Computed values

hexagonal holmium hydroxide, (10-11) surface plane, terminated by a half-occupied layer of H, with O, a half-occupied layer of H and O beneath by r²SCAN => surface energy per unit area 0.51 J/m^2
monoclinic AgCa5O6 in C2/m, No. 12, (1 3 1) surface plane, AgCa5O6-terminated, with AgCa5O6 beneath by r²SCAN => surface energy per unit area 0.76 J/m^2
rhombohedral Y2CSe in R-3m, No. 166, (0001) surface plane, terminated by a half-occupied layer of Se, with Y beneath by r²SCAN => surface energy per unit area 1.38 J/m^2
orthorhombic SnHgSe in Cmme, No. 67, (0 1 0) surface plane, terminated by a half-occupied layer of Hg, with SnSe beneath by r2SCAN+rVV10 => surface energy per unit area 0.39 J/m^2
monoclinic zinc metaborate in C2/c, No. 15, (0 1 0) surface plane, terminated by 2 O, with Zn and 2 B beneath by r²SCAN => surface energy per unit area 0.96 J/m^2
TaVO5 in P4/n, (101) surface, ending in O over half a plane of O and O by r²SCAN => surface energy per unit area 0.80 J/m^2
Sm(SeO3)Cl in Pnma, (101) surface, ending in O over Se by r²SCAN => surface energy per unit area 0.50 J/m^2
Ca2ZnAl3 in Cm, (010) surface, ending in Ca2ZnAl3 over Ca2ZnAl3 by r²SCAN => surface energy per unit area 1.05 J/m^2